DFT results

Within r²SCAN, a Zn atom (with a share of the trapped electrons; neighbours O at 2.01, 2.01 and 2.22 Å; nearest metal Ga at 2.48 Å; 3.75 Å from the defect) at interstitial H (charge -1; as a hydroxyl; nearest metals Ga at 2.4 Å, Ga at 2.5 Å, Zn at 2.8 Å, Ga at 2.9 Å and Ga at 3.1 Å) in InGaZnO4 (amorphous) (remark: not checked against measurements; a learned potential made the glass; metals trap two of the electrons, and in HSE06 such forms are almost never as stable as charge +1; without the cell's charged background, about 0.2 eV higher per unit of positive charge; with the core hole its sign may differ) is found to have a Zn 1s BE shift (initial state only) vs. mean Zn BE of the defect-free film of 0.59 eV and an initial-state Zn 1s core-level binding energy shift relative to the same atom in the defect-free structure of 0.24 eV.

Within r²SCAN, a Zn atom (bonded to 4 O; 3.81 Å from the defect) at an O vacancy holding one H (charge -1; as H on metal; the missing O was bonded to 3 In and 1 Zn; nearest metals Zn at 1.9 Å, In at 2.2 Å, In at 2.6 Å, In at 3.1 Å and Zn at 3.7 Å) in amorphous indium gallium zinc oxide with an atomic ratio of In:Ga:Zn = 1:1:2 (remark: not checked against measurements; a learned potential made the glass; metals trap two of the electrons, and in HSE06 such forms are almost never as stable as charge +1; includes a lasting rearrangement of the glass; without the cell's charged background, about 0.2 eV higher per unit of positive charge; with the core hole its sign may differ) is found to have a Zn 1s BE shift (initial state only) vs. mean Zn BE of the defect-free film of -0.16 eV and an initial-state Zn 1s core-level binding energy shift relative to the same atom in the defect-free structure of -0.21 eV.

Within r²SCAN, a Zn atom (neighbours O at 1.91, 1.91 and 2.03 Å; H at 1.71 Å; nearest metal Zn at 2.61 Å; 1.71 Å from the defect) at an O vacancy holding two H (charge 0; as two H on metals; the missing O was bonded to 1 Ga and 3 Zn; nearest metals Zn at 1.6 Å, Ga at 1.9 Å, Zn at 1.9 Å, Zn at 3.0 Å and Zn at 3.2 Å) in amorphous Ga-Zn oxide (Ga:Zn = 1:2) (remark: not checked against measurements; a learned potential made the glass; with the core hole its sign may differ) is found to have a Zn 1s BE shift (initial state only) vs. mean Zn BE of the defect-free film of 0.09 eV and an initial-state Zn 1s core-level binding energy shift relative to the same atom in the defect-free structure of 0.13 eV.

Within r²SCAN, a Zn atom (bonded to 4 O and 1 H; to 4 O without the defect; 1.71 Å from the defect) at interstitial H (charge -1; as H on metal; nearest metals Zn at 1.7 Å, Zn at 1.7 Å, Zn at 2.5 Å, Zn at 2.7 Å and Zn at 2.8 Å) in indium zinc oxide (amorphous, 1 In per 3 Zn) (remark: not checked against measurements; a learned potential made the glass; usually not the lowest form at this charge; without the cell's charged background, about 0.2 eV higher per unit of positive charge; with the core hole its sign may differ) is found to have a Zn 1s BE shift (initial state only) vs. mean Zn BE of the defect-free film of 0.06 eV and an initial-state Zn 1s core-level binding energy shift relative to the same atom in the defect-free structure of -0.23 eV.

A Zn atom (bonded to 4 O; to 5 O without the defect; 2.57 Å from the defect) at an O vacancy holding one H (charge -1; as H on metal; the missing O was bonded to 1 Ga and 2 Zn; nearest metals Zn at 1.6 Å, Ga at 1.6 Å, Zn at 2.2 Å, Zn at 2.6 Å and In at 3.3 Å) in amorphous indium gallium zinc oxide with an atomic ratio of In:Ga:Zn = 2:1:1 was studied in r²SCAN (remark: not checked against measurements; a learned potential made the glass; the structure isn't a minimum in HSE06; it may ionize in a larger cell; metals trap two of the electrons, and in HSE06 such forms are almost never as stable as charge +1; without the cell's charged background, about 0.2 eV higher per unit of positive charge; with the core hole its sign may differ), where its Zn 1s BE shift (initial state only) vs. mean Zn BE of the defect-free film equals 0.18 eV and its initial-state Zn 1s core-level binding energy shift relative to the same atom in the defect-free structure equals 0.15 eV.

Within r²SCAN, a Zn atom (bonded to 4 O; 3.27 Å from the defect) at an O vacancy holding two H (charge +2; as one H on metal and a hydroxyl; the missing O was bonded to 1 In and 2 Ga; nearest metals Ga at 2.0 Å, In at 2.0 Å, Ga at 2.5 Å, Zn at 3.5 Å and Ga at 3.5 Å) in amorphous indium gallium zinc oxide with an atomic ratio of In:Ga:Zn = 2:3:1 (remark: not checked against measurements; a learned potential made the glass; without the cell's charged background, about 0.2 eV higher per unit of positive charge; with the core hole its sign may differ) is found to have a Zn 1s BE shift (initial state only) vs. mean Zn BE of the defect-free film of 0.22 eV and an initial-state Zn 1s core-level binding energy shift relative to the same atom in the defect-free structure of -0.06 eV.

A Zn atom (bonded to 4 O; 3.49 Å from the defect) at interstitial H (charge +1; as a hydroxyl; nearest metals In at 2.6 Å, In at 2.6 Å, In at 2.7 Å, In at 2.8 Å and Zn at 3.5 Å) in amorphous indium gallium zinc oxide with an atomic ratio of In:Ga:Zn = 5:1:6 was studied in r²SCAN (remark: not checked against measurements; a learned potential made the glass; includes a lasting rearrangement of the glass; without the cell's charged background, about 0.2 eV higher per unit of positive charge; with the core hole its sign may differ), where its Zn 1s BE shift (initial state only) vs. mean Zn BE of the defect-free film equals 0.22 eV and its initial-state Zn 1s core-level binding energy shift relative to the same atom in the defect-free structure equals 0.05 eV.

Within r²SCAN, a Zn atom (bonded to 3 O; 3.74 Å from the defect) at an O vacancy (charge 0; the missing O was bonded to 1 In, 1 Ga and 1 Zn; nearest metals In at 1.1 Å, Zn at 1.8 Å, Ga at 2.9 Å, Zn at 3.1 Å and Zn at 3.3 Å) in amorphous indium gallium zinc oxide with an atomic ratio of In:Ga:Zn = 1:1:4 (remark: not checked against measurements; a learned potential made the glass; with the core hole its sign may differ) is found to have a Zn 1s BE shift (initial state only) vs. mean Zn BE of the defect-free film of 0.88 eV and an initial-state Zn 1s core-level binding energy shift relative to the same atom in the defect-free structure of 0.03 eV.

A Zn atom (bonded to 4 O; 2.80 Å from the defect) at an O vacancy holding one H (charge +1; as H on metal; the missing O was bonded to 3 In and 1 Ga; nearest metals In at 2.2 Å, In at 2.3 Å, Zn at 2.8 Å, In at 2.8 Å and Ga at 3.3 Å) in amorphous indium gallium zinc oxide with an atomic ratio of In:Ga:Zn = 4:1:1 was studied in r²SCAN (remark: not checked against measurements; a learned potential made the glass; without the cell's charged background, about 0.2 eV higher per unit of positive charge; with the core hole its sign may differ), where its Zn 1s BE shift (initial state only) vs. mean Zn BE of the defect-free film equals 0.10 eV and its initial-state Zn 1s core-level binding energy shift relative to the same atom in the defect-free structure equals 0.21 eV.

A Zn atom (bonded to 4 O; 3.48 Å from the defect) at an O vacancy holding two H (charge +2; as one H on metal and a hydroxyl; the missing O was bonded to 3 In and 1 Zn; nearest metals In at 2.0 Å, Zn at 2.1 Å, In at 2.3 Å, In at 2.7 Å and Ga at 3.1 Å) in amorphous indium gallium zinc oxide with an atomic ratio of In:Ga:Zn = 4:2:3 was studied in r²SCAN (remark: not checked against measurements; a learned potential made the glass; without the cell's charged background, about 0.2 eV higher per unit of positive charge; with the core hole its sign may differ), where its Zn 1s BE shift (initial state only) vs. mean Zn BE of the defect-free film equals -0.04 eV and its initial-state Zn 1s core-level binding energy shift relative to the same atom in the defect-free structure equals -0.06 eV.

A Zn atom (bonded to 4 O; 2.69 Å from the defect) at interstitial H (charge -1; as a hydroxyl; nearest metals In at 2.6 Å, Zn at 2.6 Å, In at 2.6 Å, Zn at 2.7 Å and In at 2.9 Å) in indium zinc oxide (amorphous, 1 In per 1 Zn) was studied in r²SCAN (remark: not checked against measurements; a learned potential made the glass; it may ionize in a larger cell; metals trap two of the electrons, and in HSE06 such forms are almost never as stable as charge +1; without the cell's charged background, about 0.2 eV higher per unit of positive charge; with the core hole its sign may differ), where its Zn 1s BE shift (initial state only) vs. mean Zn BE of the defect-free film equals 0.19 eV and its initial-state Zn 1s core-level binding energy shift relative to the same atom in the defect-free structure equals 0.08 eV.

Within r²SCAN, a Zn atom (bonded to 4 O and 1 H; to 4 O without the defect; 1.63 Å from the defect) at an O vacancy holding one H (charge +1; as H on metal; the missing O was bonded to 1 Ga and 3 Zn; nearest metals Zn at 1.7 Å, Zn at 1.8 Å, Zn at 2.6 Å, Ga at 3.2 Å and Ga at 3.2 Å) in gallium zinc oxide (amorphous, 1 Ga per 1 Zn) (remark: not checked against measurements; a learned potential made the glass; includes a lasting rearrangement of the glass; without the cell's charged background, about 0.2 eV higher per unit of positive charge; with the core hole its sign may differ) is found to have a Zn 1s BE shift (initial state only) vs. mean Zn BE of the defect-free film of 0.52 eV and an initial-state Zn 1s core-level binding energy shift relative to the same atom in the defect-free structure of 0.19 eV.

A Zn atom (bonded to 4 O; 3.09 Å from the defect) at interstitial H (charge -1; as a hydroxyl; nearest metals In at 2.5 Å, Zn at 2.7 Å, In at 2.7 Å, In at 2.8 Å and Zn at 3.1 Å) in amorphous indium gallium zinc oxide with an atomic ratio of In:Ga:Zn = 3:1:1 was studied in r²SCAN (remark: not checked against measurements; a learned potential made the glass; it may ionize in a larger cell; metals trap two of the electrons, and in HSE06 such forms are almost never as stable as charge +1; without the cell's charged background, about 0.2 eV higher per unit of positive charge; with the core hole its sign may differ), where its Zn 1s BE shift (initial state only) vs. mean Zn BE of the defect-free film equals -0.01 eV and its initial-state Zn 1s core-level binding energy shift relative to the same atom in the defect-free structure equals 0.06 eV.

Within r²SCAN, a Zn atom (bonded to 4 O; to 5 O without the defect; 3.75 Å from the defect) at interstitial H (charge -1; as H on metal; nearest metals Zn at 1.7 Å, In at 1.9 Å, Zn at 2.8 Å, Zn at 2.9 Å and Zn at 3.2 Å) in amorphous indium gallium zinc oxide with an atomic ratio of In:Ga:Zn = 1:3:6 (remark: not checked against measurements; a learned potential made the glass; usually not the lowest form at this charge; without the cell's charged background, about 0.2 eV higher per unit of positive charge; with the core hole its sign may differ) is found to have a Zn 1s BE shift (initial state only) vs. mean Zn BE of the defect-free film of -0.16 eV and an initial-state Zn 1s core-level binding energy shift relative to the same atom in the defect-free structure of -0.06 eV.

Within r²SCAN, a Zn atom (bonded to 4 O; 3.46 Å from the defect) at interstitial H (charge -1; as a hydroxyl; nearest metals Zn at 2.4 Å, In at 2.5 Å, In at 2.6 Å, In at 2.9 Å and In at 3.1 Å) in amorphous indium gallium zinc oxide with an atomic ratio of In:Ga:Zn = 5:1:3 (remark: not checked against measurements; a learned potential made the glass; it may ionize in a larger cell; metals trap two of the electrons, and in HSE06 such forms are almost never as stable as charge +1; includes a lasting rearrangement of the glass; without the cell's charged background, about 0.2 eV higher per unit of positive charge; with the core hole its sign may differ) is found to have a Zn 1s BE shift (initial state only) vs. mean Zn BE of the defect-free film of -0.21 eV and an initial-state Zn 1s core-level binding energy shift relative to the same atom in the defect-free structure of 0.12 eV.

Within r²SCAN, a Zn atom (neighbours O at 1.95, 1.99, 2.00, 2.07 and 2.46 Å; nearest metal Ga at 2.94 Å; 2.47 Å from the defect) at interstitial H (charge +1; as a hydroxyl; nearest metals Zn at 2.5 Å, Ga at 2.5 Å, In at 2.6 Å, In at 2.8 Å and In at 2.9 Å) in amorphous indium gallium zinc oxide with an atomic ratio of In:Ga:Zn = 3:1:2 (remark: not checked against measurements; a learned potential made the glass; without the cell's charged background, about 0.2 eV higher per unit of positive charge; with the core hole its sign may differ) is found to have a Zn 1s BE shift (initial state only) vs. mean Zn BE of the defect-free film of 0.26 eV and an initial-state Zn 1s core-level binding energy shift relative to the same atom in the defect-free structure of 0.71 eV.